Calculated properties

Ag2HgGeSe2S2 [Pc, #7] by r2SCAN -> compression modulus 52 GPa
BaAg2Hg2O4 [P4/nbm] by r2SCAN -> compression modulus 58 GPa
Zn4Se3S [R3m, #160] by r2SCAN -> compression modulus 68 GPa
RbNb4O6 [P4/mmm, #123] by r2SCAN -> compression modulus 197 GPa